hydroxylated bixbyite In<sub>2</sub>O<sub>3</sub>(111) surface with 3.4 bridging OH groups per nm², adsorbed product of the step O-ZnEt* + H2O → O-Zn(OH)* + C2H6 (earlier: ZnEt2 binds at O-H and loses Et as C2H6), 0.56 nm⁻² coverage; r²SCAN on r²SCAN+rVV10 geometries (remark: the product may have lower forms); adsorbate-induced vacuum level shift relative to the adsorbate-free surface 0.21 eV